Computed values

| Compound | Symmetry | System | Theory | Net spin moment of the cell [μB] | Largest spin moment on one atom [μB] |
|---|---|---|---|---|---|
| NbTaY$_{2}$O$_{8}$ | C2, No. 5 | barium incorporated on the yttrium sublattice (Ba$_{Y}$) (site 2 of 2), 1 in 4 | r2SCAN | 1 | 0.152 |